Simulation summary

At the r²SCAN+U, with HSE06's ε∞ level, KFe3Ti3NbO12 (space group R3) shows a static dielectric constant of 114.5.
According to DFT-r2SCAN, Y3BiAl2O9 (space group P21/c) has a volume of 14.0 Å³ per atom.
According to Boltzmann equation in r²SCAN+rVV10, CsSbTe4 (space group #11) has a mean width of the phonons, as a share of their frequency, at 300 K by the Boltzmann equation in r2SCAN of 8.40 %.
At the Boltzmann equation in PET-OMat, on a structure that the potential relaxed and DFT didn't level, Rb6MnInO6 (space group P21) (temperature: 300) (remark: without scattering by spins) shows a lattice thermal conductivity along b at 300 K by the Boltzmann equation in a learned potential of 0.39 W/(m K) and a lattice thermal conductivity along c at 300 K by the Boltzmann equation in a learned potential of 0.47 W/(m K).
According to r²SCAN, Reuss's bound at 300 K, scandium aluminum oxide (ScAl3O6) (space group #12) has a Reuss bulk modulus at 300 K by r2SCAN of 96.5 GPa.
At the r²SCAN+U level, KNa2CaFe2(PO4)3 (space group #15) shows a magnetic moment of 0.00 μB per atom.
According to DFT-HSE06, calcium magnesium tin silicide (Ca3Mg6Sn2Si3) (space group #176) has a computed least direct gap of 0.47 eV.
According to DFT-r2SCAN, the B19 WIr(011) surface (space group #51) has a surface energy of 3.08 J/m².
According to DFT-r2SCAN, La2AcPo3 (space group #164) has a ratio of the second-greatest to the greatest of the three principal plasma energies of 1, a share of sunlight that a flat surface absorbs of 55 %, a transmittance of daylight through a film 10 nm thick of 78 %, a plasmonic quality −ε1/ε2 at 633 nm of 0.08, a reflectance at 633 nm of 26 % and a contrast of the reflectance between polarisations at 633 nm of 0 points.
At the DFT-r2SCAN level, YMg2Zr5CN7 (space group #107) shows a least plasma energy over polarisations of 4.58 eV, a ratio of the second-greatest to the greatest of the three principal plasma energies of 1, a share of sunlight that a flat surface absorbs of 55 %, a transmittance of daylight through a film 200 nm thick of 22 %, a plasmonic quality −ε1/ε2 at 555 nm of 0.00 and a reflectance at 555 nm of 13 %.
As measured, YAs (NaCl structure, Fm-3m) has a formation enthalpy of -77.4 kcal/mol. At the DFT-r2SCAN level, YAs (space group P-6m2) shows a formation energy of -1.48 eV per atom.
At the r²SCAN with independent particles and HSE06's gap, at 589 nm level, sodium niobium oxide (NaNbO2) (space group #194) shows a birefringence at 589 nm, if that lies below the direct gap of 1.365 and a refractive index at 589 nm, if that lies below the direct gap of 3.06.